Computed values

InGaZnO$_4$ (amorphous, quench rate = 270 K/ps), O atom (bonded to 1 In, 1 Ga and 1 Zn; 2.84 Å from the defect) at an O vacancy holding one H (charge -1; as H on metal; the missing O was bonded to 1 In, 1 Ga and 2 Zn; nearest metals Ga at 1.9 Å, Zn at 2.4 Å, Zn at 2.5 Å, In at 2.9 Å and Ga at 3.4 Å)
functional: LAK on r2SCAN geometries
remark: such values missed their lab check; a learned potential made the glass; it may ionize in a larger cell; metals trap two of the electrons, and in HSE06 such forms are almost never as stable as charge +1
¹⁷O quadrupolar coupling constant C_Q: 4.63 MHz

amorphous gallium-zinc oxide (5:1 Ga:Zn), O atom (bonded to 2 Ga and 1 Zn at 1.81 to 1.94 Å) (the higher in coupling of 2 such), pristine structure from quench run 1
functional: r2SCAN with semicore states
remark: such values missed their lab check; a learned potential made the glass
¹⁷O quadrupolar coupling constant C_Q: 5.44 MHz

a-InGaZnO (In:Ga:Zn = 4:2:3), O atom (bonded to 1 In, 2 Ga and 1 Zn at 1.86 to 2.42 Å), pristine structure from quench run 3
functional: r2SCAN with semicore states
remark: such values missed their lab check; a learned potential made the glass
¹⁷O quadrupolar coupling constant C_Q: -1.52 MHz

a-InGaZnO (In:Ga:Zn = 2:1:1), O atom (bonded to 2 In, 1 Ga and 1 Zn at 1.91 to 2.19 Å), pristine structure from quench run 5
functional: LAK on r2SCAN geometries
remark: such values missed their lab check; a learned potential made the glass
¹⁷O quadrupolar coupling constant C_Q: 1.65 MHz

amorphous indium-gallium oxide (3:1 In:Ga), O atom (bonded to 4 In; 3.20 Å from the defect) at interstitial H (charge -1; as H on metal; nearest metals In at 1.8 Å, In at 1.9 Å, Ga at 2.8 Å, Ga at 3.2 Å and In at 3.5 Å)
functional: LAK on r2SCAN geometries
remark: such values missed their lab check; a learned potential made the glass; usually not the lowest form at this charge
¹⁷O quadrupolar coupling constant C_Q: 3.01 MHz

a-InGaZnO (In:Ga:Zn = 5:1:6), O atom (bonded to 4 Zn; 3.41 Å from the defect) at interstitial H (charge +1; as a hydroxyl; nearest metals Zn at 2.3 Å, In at 2.4 Å, In at 2.5 Å, Zn at 2.6 Å and In at 3.0 Å)
functional: HSE06 on r2SCAN geometries
remark: such values missed their lab check; a learned potential made the glass
¹⁷O quadrupolar coupling constant C_Q: -1.84 MHz